According to r2SCAN, Ag8Ga2Zn3 (space group No. 12) has a states at the Fermi level per eV per atom of its element (Ag 4d) of 0.040, a states at the Fermi level per eV per atom of its element (Zn 3d) of 0.006, a states at the Fermi level per eV per atom of its element (Ga 4s) of 0.057 and a states at the Fermi level per eV per atom of its element (Ga 4p) of 0.49. According to r2SCAN, Hf2NiSi2 (space group No. 127) has a mean interband ε2 from 800 to 2500 nm of 27.